DFT results

According to r2SCAN, PuZnCd2O6 (R3) has a C11 of 221 GPa, a C12 of 150 GPa, a C13 of 95.4 GPa, a C33 of 160 GPa, a C44 of 36.4 GPa and a C14 of -1.8 GPa.

At the r2SCAN+rVV10 level, CeSbS (P4/nmm) shows an atomic volume of 25.5 Å^3/atom.